- stibnite (diantimony trisulfide), tungsten in an interstitial position: r2SCAN+rVV10 (remark: this charge state isn't settled) Bader charge of the W atom in charge state +6 1.77 e, Bader charge of the W atom in charge state +5 1.70 e, Bader charge of the W atom in charge state +3 1.39 e, Bader charge of the W atom in charge state 0 1.26 e, Bader charge of the W atom in charge state -1 1.19 e, Bader charge of the W atom in charge state -4 0.94 e